Q: What does DFT-PBE give for Zr3Ge3N8 in R3?
A: The D_calc is 5.199 g cm⁻³, the average nearest-neighbour interatomic distance is 1.913 Å, the lattice parameter a is 10.08 Å, the unit-cell parameter c is 6.576 Å and the average nearest-neighbor distance at the 4-coordinate Zr site is 2.058 Å.

Task: estimate the r2SCAN+rVV10 result for Ge2SSe in Amm2.
Answer: D_calc 4.982 g cm⁻³, average nearest-neighbour interatomic distance 2.421 Å, lattice parameter a 3.933 Å, cell parameter along the b axis 3.934 Å, unit-cell parameter c 11.04 Å and average nearest-neighbor distance at the 5-coordinate Ge site 2.710 Å

Task: estimate the rev-vdW-DF2 result for TiMo2ReS8 in P-6m2.
Answer: D_calc 5.230 g cm⁻³, average nearest-neighbour interatomic distance 2.411 Å, lattice parameter a 3.219 Å, unit-cell parameter c 24.15 Å and average nearest-neighbor distance at the 3-coordinate S site 2.412 Å

Task: estimate the DFT-PBE result for ZnTe.
Answer: D_calc 5.436 g cm⁻³, average nearest-neighbour interatomic distance 2.675 Å, lattice parameter a 6.178 Å and average nearest-neighbor distance at the 4-coordinate Zn site 2.675 Å
Measurements on it find a density of 5.64 g/cm³ (zincblende) and a = 6.1 Å (cubic).

Q: What does DFT-PBE give for In3B4As3Sb4 in R3m?
A: The D_calc is 5.689 g cm⁻³, the average nearest-neighbour interatomic distance is 2.336 Å, the lattice parameter a is 3.958 Å, the unit-cell parameter c is 70.97 Å and the average nearest-neighbor distance at the 4-coordinate B site is 2.335 Å.

Q: What does DFT-PBEsol give for TaNbC2 in P-6?
A: The D_calc is 10.37 g cm⁻³, the average nearest-neighbour interatomic distance is 2.155 Å, the lattice parameter a is 5.246 Å, the unit-cell parameter c is 6.006 Å and the average nearest-neighbor distance at the 5-coordinate C site is 2.178 Å.

Task: estimate the DFT-PBE result for CdCu2O3 in I-4m2.
Answer: D_calc 6.237 g cm⁻³, average nearest-neighbour interatomic distance 2.029 Å, lattice parameter a 3.657 Å, unit-cell parameter c 11.45 Å and average nearest-neighbor distance at the 4-coordinate Cu site 1.990 Å

Task: estimate the PBE+D3(BJ) result for GeSSe in P3m1.
Answer: D_calc 4.889 g cm⁻³, average nearest-neighbour interatomic distance 2.480 Å, lattice parameter a 3.507 Å, unit-cell parameter c 5.857 Å and average nearest-neighbor distance at the 6-coordinate Ge site 2.495 Å
Measurements on GeSSe (α) find a density of 4 g/cm³.